First-principles data

optB86b-vdW on r2SCAN geometries predicts that titanium-site chromium in TiC (Fm-3m) has a Cr magnetic moment of 0 μB.

optB86b-vdW on r2SCAN geometries predicts that the chromium interstitial in AlV₂C (P6₃/mmc) has a Cr magnetic moment of 0 μB.

optB86b-vdW on r2SCAN geometries gives titanium-site chromium in Al₃Ti (I4/mmm) a Cr magnetic moment of 0 μB.